Computed values

compound, symmetry, case, theory, result
CoLa2Ni7Zn2, P-6m2, (0001) plane strained biaxially by +1%, PBEsol, density of states N(E) averaged over approximately EF ± 0.4 eV 0.899 states/eV per atom; spin polarisation of the electronic states near the Fermi level -28.47 %; largest atomic spin magnetic moment 1.048 μ_B; strain-induced change in total energy 1.964 meV atom⁻¹; half-trace of the in-plane stress tensor (compression negative) 2.244 GPa
AgCu3Ni2Sn2, R3m, at 2.5 GPa, PBE, lattice parameter a 4.342 Å; cell length c 21.35 Å; crystal density 9.334 g/cm³; average nearest-neighbor distance 2.597 Å; minimum distance from Sn to its nearest neighbors 2.594 Å; first-shell Sn bond distance (max.) 3.205 Å
ScReC2, P63/mmc, -, MS2, density of states N(E) averaged over approximately EF ± 0.2 eV 0.053 states/eV per atom
Co2MoTa4W, P4/mmm, (110) plane strained biaxially by +1.5%, PBE, density of states N(E) averaged over approximately EF ± 0.2 eV 0.613 states/eV per atom; spin polarisation of the electronic states near the Fermi level 51.81 %; largest atomic spin magnetic moment 1.111 μ_B; strain-induced change in total energy 7.815 meV atom⁻¹; half-trace of the in-plane stress tensor (compression negative) 5.305 GPa